DFT results

## NbCoSi(110) surface in F-43m, spin polarisation off
r2SCAN results
E_surf: 2.85 J/m²

## Zn8Ga4TaSb3N16 in P1, (2-11) surface
r2SCAN results
remark: may be polar
E_surf: 1.45 J/m²

## LiSn2Te3(001) surface in P4/mmm
r2SCAN+rVV10 results
E_surf: 0.27 J/m²

## Ba4As2Te(20-1) surface in Cc
r2SCAN+rVV10 results
E_surf: 0.64 J/m²

## orthorhombic perovskite SrRhO3(010) surface
r2SCAN results
E_surf: 1.25 J/m²

## Zr3Si(001) surface in P42/n
r2SCAN results
E_surf: 1.84 J/m²

## CdZn(NH2)F3(001) surface in P21
r2SCAN results
E_surf: 0.32 J/m²

## AgPb4V3O12(21-30) surface in P63
r2SCAN results
remark: perhaps lowered by a distortion
E_surf: 0.54 J/m²

## ordered Sn0.5Si0.5S2(110) surface in I-4
r2SCAN results
E_surf: 0.47 J/m²

## Sc4C2SbHF in R3m, (0001) surface
r2SCAN results
E_surf: 0.28 J/m²

## Ta3Si2 in I-42m, (112) surface
r2SCAN results
E_surf: 2.37 J/m²

## Mg3CdV2F12(110) surface in Cmm2
r2SCAN+U results
E_surf: 0.82 J/m²